Computed values

When the aqueous-phase reaction between H₂O and Si(OH)₃(SiH₂SiH₃) forming Si(OH)₄ and Si₂H₆ (pure water as a continuum only, non-dissociated solutes at 1 mol/L) is calculated with ωB97M-V/SMD//B3LYP-D4 (remark: checked against only a few measurements), the ΔG_rxn at 25 °C is -126.5 kJ mol⁻¹ and the ΔE_rxn (electronic) is -108.6 kJ mol⁻¹.
When the aqueous-phase reaction between S(O)₂(OH)(OOH) and SiH(SiH₃)₂(OSiH₃) forming H₂SO₄ and SiH(SiH₃)(OSiH₃)₂ (pure water as a continuum only, non-dissociated solutes at 1 mol/L) is calculated with r2SCAN-D4/SMD//B3LYP-D4 (remark: checked against only a few measurements), the ΔG_rxn at 25 °C is -529.8 kJ mol⁻¹.